First-principles data

Q: What does DFT (PBE) give for rutile SnO₂ (P4₂/mnm, No. 136) (+2% biaxial strain in the (001) plane)?
A: The εzz (z normal to the (001) plane) is -1.244 %.

Q: What does DFT (r2SCAN) give for chalcopyrite-type ZnGeP₂ (-2% biaxial strain in the (001) plane)?
A: The εzz (z normal to the (001) plane) is 1.775 %.

Q: What does DFT (PBE) give for CoNi₂Ge₆ (I4/mmm, No. 139) (+1% biaxial strain in the (001) plane)?
A: The εzz (z normal to the (001) plane) is -1.109 %.

Q: What does DFT (PBEsol) give for Li₄Ti₂SiGeO₁₀ (P4̄m2, No. 115) (+2.4% biaxial strain in the (001) plane)?
A: The εzz (z normal to the (001) plane) is -3.868 %.